Q: What does HSEsol give for Cu substituting for Mg (site 1 of 2) in Mg2SnGeN4 (Pc) (25% Cu) (remark: doubtful)?
A: The calculated largest energy gap near the Fermi level is 1.749 eV.

Task: estimate the r2SCAN+D4 result for the Fr₄OCl₂(100) surface (I4/mmm, #139) (d_slab = 11.6 Å).
Answer: E_vac − E_CBM 1.1 eV

Task: estimate the r²SCAN result for the (112̄0) face of tantalum molybdenum chromium nitride (Ta₂MoCrN₄) (P6̄m2, #187) (d_slab = 7.1 Å).
Answer: average DOS within approximately ±0.2 eV of the Fermi level 0.595 states/eV per atom

Task: estimate the r2SCAN+D3(BJ)-ATM result for substitutional O on the N site (site 1 of 3) in scandium hafnium nitride (ScHf₄N₅) (C2/m, #12) (1 out of 15).
Answer: average DOS within approximately ±0.4 eV of the Fermi level 0.283 states/eV per atom

Task: estimate the r²SCAN result for CaCoMnGe2 (I-4m2).
Answer: unit-cell parameter a 4.064 angstrom and lattice parameter c 10.49 angstrom

Q: What does GGA-PBEsol give for Fe3PtNi2 (P4/mmm)?
A: The vt (polycrystal) is 3.081 km/s and the θD from elastic constants is 450.0 K.

Task: estimate the LDA result for the Hf-Ti-Zr-Pd compound HfTiZr₆Pd₄ (I4mm, #107).
Answer: average DOS within approximately ±0.4 eV of the Fermi level 0.769 states/eV per atom

Task: estimate the HSE result for the (110) face of Mg-Sc-Ni compound MgSc₂Ni (P4/mmm, #123) (d_slab = 9.0 Å) (remark: doubtful: it includes the strain energy of another functional's geometry).
Answer: surface energy 1.2 J/m2

Q: What does HISS give for a neutral Mg-on-Cl antisite (next to 2 Mg and 1 Mn) in a sheet of magnesium manganese chloride (Mg₂MnCl₆) (simulation box of 27 atoms) (remark: doubtful)?
A: The valence band maximum below the vacuum level is 4.5 eV.

Task: estimate the GGA-PBEsol result for substitutional Sb on the Se site (next to 1 Cu) in strontium yttrium copper selenide (SrYCuSe₃) (P2₁/m, #11) (1 out of 12).
Answer: calculated largest energy gap near the Fermi level 0.547 eV and calculated E_gap (HOMO-LUMO) 0.000 eV

Task: estimate the v2-sregTM result for the (100) face of Ca-Ni-In compound CaNi₂In₂ (I4/mmm, #139) (d_slab = 4.3 Å).
Answer: work function Φ 3.6 eV

Q: What does LDA give for substitutional C on the S site in chalcopyrite copper gallium sulfide (1 out of 16) (remark: doubtful: it includes the strain energy of another functional's geometry)?
A: The energy of substitution is 4.3 eV.